Computed values

compound, system, functional, remark, ¹⁷O QCC (C_Q) [MHz]
low-density a-InGaZnO₄ (ρ = 5.53 g/cm³), "O atom (bonded to 1 In, 1 Ga and 2 Zn; 3.15 Å from the defect) at an O vacancy holding one H (charge -1; as H on metal; the missing O was bonded to 2 In and 1 Ga; nearest metals In at 1.9 Å, Ga at 1.9 Å, In at 2.1 Å, Zn at 3.9 Å and Zn at 3.9 Å)", LAK on r2SCAN geometries, "such values missed their lab check; a learned potential made the glass; metals trap two of the electrons, and in HSE06 such forms are almost never as stable as charge +1", -2.72